Simulation summary

compound; space group; system; method; volume [Å³/atom]
CuRb₃I₂; Immm, No. 71; +1.5% isotropic strain within the (001) plane; MACE-MPA-0 (machine-learned potential); 49.6